Simulation summary

| formula | space group | case | method | computed energy band gap [eV] |
|---|---|---|---|---|
| Pt2Au3 | R-3m | (10-11) surface, 7.3 Å film | GGA-PBEsol | 0.00 |
| lithium chloride (LiCl2) | P-1 | (100) facet, 10.5 Å thick layer | HISS | 5.08 |
| Ti-Ta-Mo compound TiTaMo2 | Cmcm | (001) facet, 4.5 Å thick layer | r²SCAN+SOC | 0.00 |
| Ca-Ag-Ga compound Ca4Ag2Ga | R-3m | (0001) facet, 8.3 Å thick layer | HISS | 0.00 |
| BaPd8P2 | C2/m | (001) surface, 22.5 Å film | HSE | 0.00 |
| Nb2CN | P-6m2 | - | GGA-PBEsol | 0.00 |
| rubidium nickel antimonide (Rb2NiSb2) | - | (100) surface slab, around 7 Å in thickness, indices relative to the ordered structure's axes, outermost Sb exchanged for P | HLE16 | 1.02 |
| Hg2Cd5Zn3Se2Te8 | Pm | - | LDA | 0.00 |